amorphous InGaZnO₄ cooled from the melt at 270 K/ps, O atom (neighbours Zn at 1.90 Å (which has 5 O), Zn at 1.95 Å (4 O), Ga at 2.03 Å (6 O), In at 2.14 Å (6 O); 2.55 Å from the defect) at interstitial H (charge -1; as H on metal; nearest metals In at 1.8 Å, Zn at 2.0 Å, Zn at 2.5 Å, Ga at 3.2 Å and Zn at 3.2 Å) by r2SCAN ΔSCF (remark: not checked against measurements; a learned potential made the glass; usually not the lowest form at this charge; includes a lasting rearrangement of the glass; without the cell's charged background, about 0.2 eV higher per unit of positive charge) => E_B(O 1s) − ⟨E_B(O 1s, defect-free film)⟩ -0.83 eV
(101) surface of α-cristobalite (SiO₂) with 4.9 F nm⁻², recoil ejection of O from the surface, kick 25° from the outward normal at a random open azimuth to the O atom, which has 2 O-Si bonds to the surface and lies 1.42 Å below the highest atom, 1.63 nm² cell at 0 K, one trajectory after a recoil of 14.03 eV by r2SCAN molecular dynamics => vertical rise Δz of O at 57.24 fs 3.52 Å
bare Ru(0001) surface, inhibitor layer of phenol (bound by phenol → C6H5O* + ½ H2), 1.57 nm² of surface per supercell by RPBE//r2SCAN+rVV10 (remark: r2SCAN+rVV10 missed its lab check on layers' densities and losses) => ΔE_rxn per added molecule, 0 → 0.6 nm⁻² -0.82 eV, ΔE_rxn per added molecule, 0.6 → 1.3 nm⁻² -0.71 eV, ΔE_rxn per added molecule, 1.3 → 1.9 nm⁻² -0.55 eV, ΔE_rxn per added molecule, 1.9 → 2.5 nm⁻² 0.72 eV, ΔE_rxn per added molecule, 2.5 → 3.2 nm⁻² 0.83 eV